formula  space group  system  functional  remark  result
rock-salt GaTe  Fm-3m, No. 225  aluminum dopant on a gallium site (AlGa), 1 out of 27  DFT (PBEsol)  doubtful  electronic density of states near the Fermi level (within about 0.4 eV) 0.446 states/eV per atom
filled skutterudite Fe$_4$BaSb$_{12}$  -  neutral antisite antimony on the iron sublattice (SbFe), 34 atoms/cell  r2SCAN+rVV10  -  electronic density of states near the Fermi level (within about 0.4 eV) 0.265 states/eV per atom; degree of spin polarisation around E$_F$ -18.20 %; total spin magnetic moment of the cell 1.019 μB; maximum spin magnetic moment on a single atom 0.490 μB
rhombohedral Y$_8$GeTe$_3$Se$_3$  R-3m, No. 166  iodine dopant on a tellurium site (ITe), 1 out of 6  DFT (PBEsol)  -  electronic density of states near the Fermi level (within about 0.4 eV) 0.453 states/eV per atom
monoclinic Hf$_6$N$_5$  C2/m, No. 12  neutral interstitial hydrogen atom (H$_{\mathrm{i}}$), 33 atoms/cell  optB86b-vdW  -  electronic density of states near the Fermi level (within about 0.4 eV) 0.341 states/eV per atom
cubic GaCoRuV  F-43m, No. 216  titanium dopant on a vanadium site (Ti$_{\mathrm{V}}$), 1 out of 8  DFT (PBEsol)  -  electronic density of states near the Fermi level (within about 0.4 eV) 0.853 states/eV per atom; degree of spin polarisation around E$_F$ 45.11 %; total spin magnetic moment of the cell 6.737 μB; maximum spin magnetic moment on a single atom 0.736 μB
monoclinic PdMg$_{11}$Ca  C2/m, No. 12  neutral vacant magnesium site (VMg) (next to 1 Ca, 12 Mg and 1 Pd), 52 atoms/cell  HISS  -  electronic density of states near the Fermi level (within about 0.4 eV) 0.397 states/eV per atom
A15 AlNb$_3$  -  cobalt dopant on a niobium site (CoNb), 1 out of 24  r2SCAN+rVV10  -  electronic density of states near the Fermi level (within about 0.4 eV) 1.073 states/eV per atom
cubic NbBaO$_3$  -  antimony dopant on a niobium site (SbNb), 1 out of 8  optB88-vdW  doubtful: the k-mesh, or the interpolation on it, may be too coarse  electronic density of states near the Fermi level (within about 0.4 eV) 0.323 states/eV per atom
hexagonal CdPd$_3$  P6$_3$/mmc, No. 194  -  optB86b-vdW  -  electronic density of states near the Fermi level (within about 0.4 eV) 0.881 states/eV per atom
monoclinic Nb$_6$O  C2/m, No. 12  neutral vacant niobium site (VNb) (site 2 of 2), 28 atoms/cell  HSEsol  -  electronic density of states near the Fermi level (within about 0.4 eV) 0.553 states/eV per atom
hexagonal ZnPtSr  P6$_3$/mmc, No. 194  indium dopant on a zinc site (InZn), 1 out of 8  hybrid DFT (HSE06)  doubtful  electronic density of states near the Fermi level (within about 0.4 eV) 0.296 states/eV per atom
MgNi4Sb  F-43m  -  revTPSS  -  electronic density of states near the Fermi level (within about 0.4 eV) 0.992 states/eV per atom
tetragonal Sn$_9$Y$_2$Sr  P4/mmm, No. 123  hafnium dopant on an yttrium site (HfY), 1 out of 4  DFT (r2SCAN)  -  electronic density of states near the Fermi level (within about 0.4 eV) 0.472 states/eV per atom
ZrCuSn  P63mc  neutral Zr vacancy, 36-atom cell  hybrid DFT (HSE06)  -  electronic density of states near the Fermi level (within about 0.4 eV) 0.286 states/eV per atom
tetragonal Zn$_2$Rh$_2$NbHf$_7$  I4/mmm, No. 139  far configuration  DFT (r2SCAN)  -  electronic density of states near the Fermi level (within about 0.4 eV) 0.601 states/eV per atom; binding energy E$_b$ of the defect pair (negative for attraction) -0.010 eV
L12 TiAl3  Pm-3m  Mo substituting for Al, 1 in 24  r2SCAN+rVV10  -  electronic density of states near the Fermi level (within about 0.4 eV) 0.468 states/eV per atom
Ba2Rh  P-3m1  -  hybrid DFT (HSE06)  -  electronic density of states near the Fermi level (within about 0.4 eV) 0.544 states/eV per atom
tetragonal CeS$_2$  P4/nmm, No. 129  -  DFT (r2SCAN)  -  electronic density of states near the Fermi level (within about 0.4 eV) 1.706 states/eV per atom
MgIn2Bi  P4/mmm  neutral C interstitial, 32-atom cell  DFT (PBEsol)  -  electronic density of states near the Fermi level (within about 0.4 eV) 0.428 states/eV per atom
triclinic Sn$_2$Ag$_8$Mg  P-1, No. 2  neutral vacant silver site (VAg) (site 1 of 4), 33 atoms/cell  hybrid DFT (HSE06)  -  electronic density of states near the Fermi level (within about 0.4 eV) 0.246 states/eV per atom
SrRhAuGa2  Cmme  Co substituting for Rh, 1 in 6  DFT (r2SCAN)  -  electronic density of states near the Fermi level (within about 0.4 eV) 0.400 states/eV per atom
tetragonal Al$_7$Cu  P4/mmm, No. 123  neutral antisite copper on the aluminum sublattice (CuAl) (site 4 of 4), 32 atoms/cell  DFT-LDA  -  electronic density of states near the Fermi level (within about 0.4 eV) 0.356 states/eV per atom
orthorhombic Ag$_2$Ca  Imma, No. 74  yttrium dopant on a calcium site (YCa), 1 out of 8  optB86b-vdW  -  electronic density of states near the Fermi level (within about 0.4 eV) 0.457 states/eV per atom
orthorhombic HgRh$_2$Pd$_2$La  Imm2, No. 44  -  PBEsol+SOC  -  electronic density of states near the Fermi level (within about 0.4 eV) 1.005 states/eV per atom